First-principles data

compound; space group; system; theory; remark; result
Na2MoOF5; I4mm; -; PET-OMat-S (machine-learned potential); -; lowest zone-center optical phonon frequency (negative if imaginary) -58.33 cm⁻¹
MgRuGe2O6; C2/m; on the lattice of MgRuPb2O6; MVS; -; magnetization M 0.1 μB per atom
Rb2CaCl2I2; I4/mmm; +2% biaxial strain in the (001) plane, other dimensions held; HSE06+BSE; -; n at 589 nm including e–h interaction 1.909
MgZn2O3; I-4m2; +2% biaxial strain in the (001) plane, other dimensions held; PET-OMat-S (machine-learned potential); -; "E_strain 7.828 meV/atom; average in-plane stress (tensile positive) 4.876 GPa"
GeO; Pmn21; -; hybrid DFT (HSE06); -; calculated bandgap energy 2.0 eV
SrMgAg5; I-4m2; -0.75% uniaxial strain along [001]; hybrid DFT (HSE06); -; calculated bandgap energy 0.0 eV
InAlTe3; R3c; -; DFT (r2SCAN); -; "Voigt–Reuss–Hill shear modulus 19.05 GPa; aggregate Young's modulus Y (VRH) 50.93 GPa; second-order elastic constant C11 85.23 GPa; second-order elastic constant C12 44.90 GPa; second-order elastic constant C13 31.06 GPa; second-order elastic constant C33 85.23 GPa"
CdZn4SeTe4; R3m; -1.2% biaxial strain in the (10-10) plane; hybrid DFT (HSE06); -; calculated bandgap energy 1.3 eV
NbInPb; Cmcm; on the lattice of NbInSn; DFT (r2SCAN); -; "nearest-neighbor distance averaged over all atoms 2.878 Å; ⟨d⟩ from the Pb site to its 12 NNs 3.147 Å"
alpha-carbon monoxide; -; at 0.5 GPa; HSE06+D3; -; calculated bandgap energy 7.9 eV
Ag2InScSe3S; P1; -; DFT (PBEsol); -; "transverse sound velocity vt of the polycrystalline aggregate 1.404 km s⁻¹; ΘD (elastic) 160.0 K"
KAgO2; C2/c; -; DFT (PBEsol); -; "lowest zone-center optical phonon frequency (negative if imaginary) 95.05 cm⁻¹; ε∞ (isotropic average) 3.842; directionally averaged long-wavelength refractive index 1.960"
Cu2Bi2O2SSe; P4mm; -1.2% uniaxial strain along [001]; HSE06+D3(BJ); without LO-TO splitting; highest optical phonon frequency at Γ 459 cm⁻¹
PtAgCuAl3; Pmm2; -; r2SCAN+SOC; -; formation enthalpy -0.3 eV per atom
Cd5HgSSe5; R3; -; DFT (r2SCAN); -; CBM effective mass 0.08 m_e
blue gold (AuIn2); -; +1.6% uniaxial strain along [111]; DFT (PBEsol); without LO-TO splitting; highest optical phonon frequency at Γ 120 cm⁻¹